Simulation summary

According to PET-MAD-S 1.6 (machine-learned potential), Pt₂Co₂GeSi₃ in Pm, #6 (+1.2% biaxial strain parallel to (001)) has an E_strained − E_unstrained of 3.442 meV per atom and a mean in-plane normal stress in the tension-positive convention of 3.292 GPa.
At the EAM (force field) level, WMoCo₆ in P6̄m2, #187 (+0.5% biaxial strain parallel to (0001)) shows an E_strained − E_unstrained of 0.664 meV per atom and a mean in-plane normal stress in the tension-positive convention of 1.710 GPa.
At the PET-OMAD-S (machine-learned potential) level, MoReS₂Te₂ in Imm2, #44 (+3% (001) biaxial strain, out-of-plane dimension fixed) shows an E_strained − E_unstrained of 17.15 meV per atom and a mean in-plane normal stress in the tension-positive convention of 3.943 GPa.
According to PET-MAD-S 1.6 (machine-learned potential), α-quartz-type GaAsO₄ (+0.8% biaxial strain parallel to (101̄0)) has an E_strained − E_unstrained of 0.412 meV per atom and a mean in-plane normal stress in the tension-positive convention of 0.619 GPa.
At the rigid-ion Morse (force field) level, CoZnO₂ in Cm, #8 (-3% (001) biaxial strain, out-of-plane dimension fixed) shows an E_strained − E_unstrained of 20.72 meV per atom and a mean in-plane normal stress in the tension-positive convention of -10.04 GPa.
According to GFN1-xTB (tight binding), In₂GaAlN₄ in Cm, #8 (+0.75% uniaxial strain parallel to [100]) has an E_strained − E_unstrained of 0.320 meV per atom and a σ (uniaxial, tension positive) of 0.882 GPa.
At the DFT (PBEsol) level, ZrSiC₂ in R3m, #160 (+0.75% uniaxial strain parallel to [0001]) shows an E_strained − E_unstrained of 0.726 meV per atom and a σ (uniaxial, tension positive) of 2.337 GPa.
At the PET-OMAD-S (machine-learned potential) level, MgZnO2 in P4mm (+1.5% uniaxial strain along [001], other dimensions held) shows an E_strained − E_unstrained of 1.694 meV per atom and a σ (uniaxial, tension positive) of 3.650 GPa.
According to PET-OMat-S (machine-learned potential), Ta₃NbC₄ in Cmmm, #65 (+3% uniaxial strain parallel to [001]) has an E_strained − E_unstrained of 12.34 meV per atom and a σ (uniaxial, tension positive) of 11.63 GPa.
According to PET-OMat-S (machine-learned potential), Zr₂CSn MAX phase in P6₃/mmc, #194 (-1.5% biaxial strain parallel to (0001)) has an E_strained − E_unstrained of 6.684 meV per atom and a mean in-plane normal stress in the tension-positive convention of -4.014 GPa.
At the PET-OMat-S (machine-learned potential) level, Ni₆GaAl in P4/mmm, #123 (+3% (001) biaxial strain, out-of-plane dimension fixed) shows an E_strained − E_unstrained of 22.89 meV per atom and a mean in-plane normal stress in the tension-positive convention of 10.08 GPa.
At the MACE-MPA-0 (machine-learned potential) level, GeSi2 in C2/m (+3.6% uniaxial strain along [100]) shows an E_strained − E_unstrained of 11.00 meV per atom and a σ (uniaxial, tension positive) of 4.518 GPa.
At the PET-OMat-S (machine-learned potential) level, zinc-blende InBi (-0.8% biaxial strain parallel to (110)) shows an E_strained − E_unstrained of 0.622 meV per atom and a mean in-plane normal stress in the tension-positive convention of -0.347 GPa.
At the DFT (PBEsol) level, Pb2AlTaO6 in P4/mmm (+3% shear strain between [001] and [110]) shows an E_strained − E_unstrained of 3.717 meV per atom and a σ_shear of 3.261 GPa.
According to SevenNet-0 (machine-learned potential), Cd7SSe2Te4 in Cm (-0.8% biaxial strain in the (001) plane) has an E_strained − E_unstrained of 0.393 meV per atom and a mean in-plane normal stress in the tension-positive convention of -0.251 GPa.
According to DFT (PBE), Pb₂Hg₂SeTe₃ in Cm, #8 (+2.4% uniaxial strain parallel to [010]) has an E_strained − E_unstrained of 1.847 meV per atom and a σ (uniaxial, tension positive) of 0.681 GPa.